Computed values

4H-SiC [P63mc, hexagonal], titanium interstitial, 4H polytype, charge 0, spin 1, about Cs symmetry, nucleus: Si with 4 C at 1.79 to 1.99 Å and 1 Ti at 2.22 Å, 2.22 Å from the atom with the most spin, mean of 2 alike | DD-PBE0 on HSE06 geometries (remark: the ground state is unsure) | net spin on the atom (in its Voronoi cell): 0.059 electrons
diamond cubic Si, hydrogen interstitial adjacent to a substitutional zinc atom, charge 0, spin 1/2, about C1 symmetry, nucleus: Si with 3 Si at 2.32 to 2.35 Å and 1 Zn at 2.39 Å, with the most spin | PBEsol on HSE06 geometries (remark: probably depends on the cell's size) | net spin on the atom (in its Voronoi cell): 0.104 electrons